Computed values

1. Ni2P2Zr [I4/mmm], Sc substituting for Zr (Sc_Zr), 1 in 5: PBEsol density of states within about 0.4 eV of the Fermi energy 0.353 states/eV per atom
2. Sc7P3 [P63mc], Nb substituting for Sc (site 1 of 3), 1 in 28: WC density of states within about 0.4 eV of the Fermi energy 0.969 states/eV per atom
3. La2Ag3CuSn4 [P-4m2]: r2SCAN density of states within about 0.4 eV of the Fermi energy 0.357 states/eV per atom
4. SbSc4Te3 [Cmmm], As substituting for Sb (As_Sb), 1 in 4: PBEsol density of states within about 0.4 eV of the Fermi energy 0.618 states/eV per atom
5. Al4AuBa2In3 [P-4m2]: optB88-vdW density of states within about 0.4 eV of the Fermi energy 0.368 states/eV per atom
6. AlGa4Y [Pmma]: r2SCAN+SOC density of states within about 0.4 eV of the Fermi energy 0.332 states/eV per atom
7. Pt3Se5Te3Zr [P3m1], S substituting for Se (S_Se) (site 5 of 5), 1 in 15: r2SCAN density of states within about 0.4 eV of the Fermi energy 0.317 states/eV per atom
8. Co4Mn3Pt [P-4m2], Ga substituting for Co (Ga_Co) (site 3 of 3), 1 in 16: PBEsol (remark: doubtful) density of states within about 0.4 eV of the Fermi energy 1.182 states/eV per atom, spin polarization near the Fermi level -31.32 %, M_tot per cell 5.063 μB, maximum site-projected spin moment 2.807 μB
9. TaSn3SSe7 [Pm]: HSE06+D3(BJ) density of states within about 0.4 eV of the Fermi energy 0.133 states/eV per atom
10. P3SeY4 [I4/mmm], neutral P vacancy (V_P) (site 1 of 2), 32-atom cell: LDA density of states within about 0.4 eV of the Fermi energy 0.270 states/eV per atom
11. Ge2Pd6S [P31m], neutral Ge vacancy (V_Ge), 27-atom cell: r2SCAN density of states within about 0.4 eV of the Fermi energy 0.328 states/eV per atom
12. Mo3N5Nb2 [P-6m2], C substituting for N (C_N) (site 3 of 3), 1 in 20: PBEsol density of states within about 0.4 eV of the Fermi energy 0.416 states/eV per atom
13. A15 InNb3: SCAN density of states within about 0.4 eV of the Fermi energy 1.231 states/eV per atom
14. GeHf3 [P1], neutral Hf vacancy (V_Hf) (next to 4 Ge), 32-atom cell: LDA density of states within about 0.4 eV of the Fermi energy 0.929 states/eV per atom
15. CO2Ti6 [Pnnm]: PBEsol density of states within about 0.4 eV of the Fermi energy 0.750 states/eV per atom
16. Co3Cr12Ru [Fm-3]: r2SCAN density of states within about 0.4 eV of the Fermi energy 0.992 states/eV per atom, spin polarization near the Fermi level 2.66 %, maximum site-projected spin moment 1.478 μB, Cr3Ru–Cr3Co mixing energy (Pm-3n endmembers as reference) 3.191 meV atom⁻¹
17. InOSc3 [Pm-3m]: r2SCAN density of states within about 0.4 eV of the Fermi energy 0.691 states/eV per atom
18. AlAu [P-6m2], Sn substituting for Al (Sn_Al), 1 in 12: r2SCAN density of states within about 0.4 eV of the Fermi energy 0.265 states/eV per atom
19. C2GaSTi4 [P-6m2], neutral Ti vacancy (V_Ti) (site 1 of 2), 32-atom cell: HSE06 density of states within about 0.4 eV of the Fermi energy 0.279 states/eV per atom
20. Ag6As2Sr [P4/mmm], neutral Sr-on-Ag antisite (Sr_Ag) (site 3 of 3), 36-atom cell: PBEsol density of states within about 0.4 eV of the Fermi energy 0.328 states/eV per atom
21. FeNb8S9 [P1], middle pair: HSE06 density of states within about 0.4 eV of the Fermi energy 0.433 states/eV per atom
22. Y6Sb5Se [C2/m], As substituting for Sb (site 2 of 3), 1 in 15: LDA density of states within about 0.4 eV of the Fermi energy 0.232 states/eV per atom
23. Ge2Ir2La [P4/nmm], neutral Ge vacancy (V_Ge) (4-fold site), 30-atom cell: optB88-vdW density of states within about 0.4 eV of the Fermi energy 0.553 states/eV per atom
24. Pd4RhSc5 [P4/mmm], neutral Sc-on-Pd antisite (Sc_Pd) (14-fold site), 40-atom cell: r2SCAN density of states within about 0.4 eV of the Fermi energy 0.685 states/eV per atom
25. AsP [P2_1/m], Pb substituting for As (Pb_As), 1 in 16: PBEsol+D3(BJ) density of states within about 0.4 eV of the Fermi energy 0.158 states/eV per atom
26. As2La6P3S [P-1]: r2SCAN density of states within about 0.4 eV of the Fermi energy 0.206 states/eV per atom
27. CuNi2S4Te2 [Cm]: HISS+SOC density of states within about 0.4 eV of the Fermi energy 0.386 states/eV per atom
28. Pt5S4Se5Te [P3m1], In substituting for Pt (In_Pt) (site 3 of 5), 1 in 15: rVV10 density of states within about 0.4 eV of the Fermi energy 0.298 states/eV per atom
29. Co2Si2Y [I4/mmm]: optB88-vdW density of states within about 0.4 eV of the Fermi energy 0.629 states/eV per atom
30. Pd2SbZr [P6_3/mmc], neutral Pd vacancy (V_Pd), 32-atom cell: r2SCAN density of states within about 0.4 eV of the Fermi energy 0.469 states/eV per atom
31. HfMgPdPt [F-43m], neutral Pt-on-Hf antisite (Pt_Hf), 32-atom cell: r2SCAN density of states within about 0.4 eV of the Fermi energy 0.486 states/eV per atom
32. CoNi3Cu4 [P-4m2], neutral Co-on-Ni antisite (next to 8 Cu and 4 Ni), 32-atom cell: optB88-vdW density of states within about 0.4 eV of the Fermi energy 1.075 states/eV per atom, spin polarization near the Fermi level -58.84 %, M_tot per cell 12.2 μB, maximum site-projected spin moment 1.550 μB